electron-induced loss of a singly charged hydrogen cation from gas-phase SiHBr2 leaving neutral SiBr2 and 2 free electrons by r²SCAN-D4//ωB97X-D3(BJ) (remark: not checked against measurements) => reaction threshold energy from thermochemistry at 0 K 15.82 eV
gas-phase dissociative ionization e⁻ + HfH(iPr)3 → HfH(iPr)2⁺ (rearranged) + iPr + 2 e⁻ by PBE0-D3(BJ)//ωB97X-D3(BJ) (remark: not checked against measurements) => reaction threshold energy from thermochemistry at 0 K 8.35 eV
the gas-phase dissociative electron attachment e⁻ + Ir(hfac)(CO)2 → Ir(CO)2 + hfac⁻, hfac: hexafluoroacetylacetonato by PBE0-D3(BJ)//ωB97X-D3(BJ) (remark: not checked against measurements) => reaction threshold energy from thermochemistry at 0 K 0.71 eV
the gas-phase dissociative electron attachment e⁻ + MgEtCl → MgCl⁻ + C2H5 by B2GP-PLYP-D3(BJ)//ωB97X-D3(BJ) (remark: not checked against measurements) => reaction threshold energy from thermochemistry at 0 K 0.85 eV
dissociative electron attachment to gas-phase CH2FCHF2 producing CHF2⁻ and CH2F, parent molecule: 1,1,2-trifluoroethane by CCSD(T)//ωB97X-D3(BJ) (remark: not checked against measurements) => reaction threshold energy from thermochemistry at 0 K 3.30 eV
the gas-phase dissociative electron attachment e⁻ + IrClBr2 → IrBr2⁻ + Cl by B2GP-PLYP-D3(BJ)//ωB97X-D3(BJ) (remark: not checked against measurements) => reaction threshold energy from thermochemistry at 0 K -0.54 eV
process ZrCl3(OSiH3)(g) + e⁻ → ZrCl3(g) + SiH3O⁺(g, rearranged) + 2e⁻ by CCSD(T)//ωB97X-D3(BJ) (remark: not checked against measurements) => reaction threshold energy from thermochemistry at 0 K 11.97 eV
gas-phase dissociative electron attachment e⁻ + Co(acac)3 → Co(acac)2 + acac⁻, acac: acetylacetonato by PBE0-D3(BJ)//ωB97X-D3(BJ) (remark: not checked against measurements) => reaction threshold energy from thermochemistry at 0 K -1.11 eV